DFT results

compound & system & functional & remark & net number of unpaired spins (1.2 Å apart) \\
\hline
an isolated pair of neutral Kr atoms & lowest electronic state found, spin-unrestricted & scalar-relativistic ωB97M-V & unlike r2SCAN's & 0.00 \\